Computed values

Formula  Symmetry  Case  Method  Remark  Result  experiment
CeTh6HfO16  F-43m  -  r²SCAN  -  volume 14 Å³ per atom  -
LuNpS2  R-3m  -  r²SCAN  -  calculated band gap 0.0 eV  -
Cu$_{13}$BeO  P$\bar{3}$m1  -  r²SCAN  -  energy of formation -0.3 eV per atom  -
Sc$_2$Zr$_7$N$_{10}$  Cmcm  -  r²SCAN  -  shear modulus 143 GPa; Young's modulus 359 GPa  -
GdHf$_3$Ti$_7$AsO$_{24}$  P1  -  r²SCAN  the magnetic order is undecided  largest atomic moment 6.83 μB; magnetisation 0.20 T  -
Ba15GdMgSc15O40  P1  (-111) surface  r²SCAN  -  surface energy 1.0 J/m²  -
PdAu$_2$O$_4$  Fddd  -  HSEsol  -  volume 13 Å³ per atom  -
RhCu$_3$H  P6$_3$mc  -  r²SCAN  -  net moment 0.0 μB per atom  -
IrCu$_3$  Pnma  -  r²SCAN  -  energy of formation 0.0 eV per atom  -
SrLaNiCuGe$_2$N$_2$  Pmm2  -  PBEsol  -  volume 16 Å³ per atom  -
PbThO$_4$  P2$_1$  -  HSE06+D3  -  calculated band gap 2.5 eV  -
TiNiRh$_2$  P4/mmm  (111) face  r²SCAN  -  work function 4.7 eV  -
ReAs  P2$_1$3  -  r²SCAN  -  energy of formation 0.2 eV per atom  -
CdGa15As15Po  Cm  -  HSEsol  -  volume 23 Å³ per atom  -
InSbO4  P4/m  -  PBEsol  -  bulk modulus 92 GPa  -
Li5Mo7Si4N18  P3m1  -  r²SCAN  -  energy of formation -0.8 eV per atom  -
Fe24TeS47  Pm  -  HSEsol  -  density 5.19 g/cm³; energy above competing phases 25 meV/atom  -
Mg$_3$Ti$_4$Co$_4$Cu$_3$Sb$_7$  R3  (2$\bar{1}$$\bar{1}$3) face, NSP calculation  r²SCAN  may be polar  surface energy 1.4 J/m²  -
Zr$_2$BeB$_3$  R$\bar{3}$  -  r²SCAN  -  shear modulus 200 GPa; Young's modulus 454 GPa  -
ScCo$_3$B  Pm$\bar{3}$m  -  r²SCAN  -  volume 11 Å³ per atom  -
Ba$_6$IrO$_8$  Fm$\bar{3}$m  -  r²SCAN  -  net moment 0.0 μB per atom  -
Al$_3$PS$_3$  Pmn2$_1$  -  r²SCAN+rVV10  -  volume 21 Å³ per atom  -
hafnium triselenide  P2$_1$/m  -  r²SCAN+rVV10  -  volume 24 Å³ per atom  -
Pb$_2$CdS$_3$  P3m1  -  r²SCAN+rVV10  -  volume 24 Å³ per atom  -
yttrium scandium gallium garnet  Ibca  -  r²SCAN  -  elongation of the equilibrium shape 1.05; flatness of the equilibrium shape 1.1; share of the equilibrium shape on its main form of face 26 %; mean surface energy of the equilibrium shape 1.43 J/m²; formation energy of a 5 nm particle -3.065 eV per atom; sphericity of the equilibrium shape 0.95  -
Ga2S3  R-3m  -  r²SCAN+rVV10  -  energy of formation -0.7 eV per atom  Ga2S3 (Cc): formation enthalpy = -516.3 kJ/mol (298 K)
BaIrAs$_3$  I4mm  -  r²SCAN  -  energy of formation -0.7 eV per atom  -
BeAu$_2$HfTe$_4$  P$\bar{4}$2m  -  HSE06  -  energy of formation -0.5 eV per atom  -
CdZn2BeTe4  P-42m  -  G0W0@r²SCAN (with r²SCAN's spin-orbit coupling added)  -  calculated least direct gap by G0W0 with spin-orbit coupling 2.45 eV; calculated excess of the least direct gap over the band gap by G0W0 with spin-orbit coupling 0.00 eV  -
Co$_2$Ni$_2$BeSi$_3$  Pn$\bar{3}$m  -  r²SCAN  -  net moment 0.0 μB per atom  -
Cs2Zr9C6Bi2Te2  R-3  -  r²SCAN  -  volume 22 Å³ per atom  -
Sn$_3$Si$_2$O(PO$_4$)$_6$  R$\bar{3}$  (0001) face  r²SCAN  -  work function 7.9 eV  -